Computed values

When the etch step (*Si)GeCl3 + HF(g) → *SiH + GeCl3F(g) (HF breaking the last Ge-Si back bond) on Si(111), with one H on each top Si atom (1.15 nm² cell) is calculated with RPBE//r²SCAN+rVV10 (remark: r2SCAN+rVV10 missed its lab check on barriers), the activation barrier (from the adsorbed state) is 2.32 eV, the transition-state energy (relative to the separated reactants) is 2.27 eV and the reverse barrier (from the adsorbed products) is 2.34 eV.

We ran ωB97M-V//r²SCAN+rVV10 on the reaction C2H3O2* + H2O → AcOH + OH* at a full inhibitor layer of acetic acid (bound by AcOH + OH* → C2H3O2* + H2O; 3.4 per nm²) on a-SiO2 with an OH site density of 4.1 sites/nm² (1.45 nm² periodic slab model) (remark: r2SCAN+rVV10 missed its lab check on layers' densities and losses; one patch of a glass that a learned potential made; the saddle covers only part of the step; the slab has a lower form) and found that its activation barrier (from the adsorbed state) is 0.64 eV and its transition-state energy (relative to the separated reactants) is 0.10 eV.